Calculated properties

Compound, System, Method, Remark, Δz_frag at t = 172.28 fs [Å], Δz_frag at t = 223.28 fs [Å], Δz_frag at t = 271.28 fs [Å], Δz_frag at t = 323.1 fs [Å]
"amorphous HfO2 with 6.7 OH per nm², then modified (OH replaced by Br: 1.7 per nm²)", "recoil ejection of HfBr from the surface, kick along the outward normal to the group HfBr as a whole, which has 5 Hf-O bonds to the surface and whose Hf lies 2.58 Å below the highest atom, 1.19 nm² cell at 0 K, one trajectory after a recoil of 16.45 eV, the departing fragment being the kicked atoms with any ligands that hung on them, less any that have broken away", r2SCAN molecular dynamics, "may be off, as the trajectory didn't conserve energy well; a learned potential made the glass", 3.51, 4.01, 4.50, 5.00